Calculations on Li on Zn's site next to Mg on Zn's site in InGaZnO4 [P2/m] (Ga and Zn ordered in rows, charge 0, spin 1/2, about C1 symmetry, nucleus: Ga with 4 O at 1.84 to 1.88 Å, 2.65 Å from the atom with the most spin) with HSE06 (remark: the isotropic part lacks core polarization) yield an isotropic ⁶⁹Ga hyperfine coupling a of -32.3 MHz and an axial ⁶⁹Ga hyperfine coupling b (A∥ = a + 2b) of -0.32 MHz.